compound, symmetry, system, functional, computed energy gap [eV]
TiAlB4, P6/mmm, +3% biaxial strain in the (11-20) plane, PBEsol+DMFT, 0.0
orthorhombic CaO3Pt, Cmcm, -, GW (G0W0@r2SCAN), 2.9
Mg2PbZnTe4, Pm, +1% uniaxial strain along [100], PBEsol+D3, 0.7
GeC, P3m1, at 2 GPa, HSE06, 2.7
tetragonal CdTe2Zn, P-4m2, "ε_[110] = +1%, uniaxial", HSEsol, 1.6
trigonal Ga7InSe5Te3, P3m1, "+3% (0001) biaxial strain, out-of-plane dimension fixed", LDA, 0.0
tetragonal Ag3Ba2S2Se2, I4/mmm, -, HSE06, 0.0
cubic BaF6Nb, Fm-3m, using the SrNbF6 cell parameters, PBEsol+DMFT, 0.9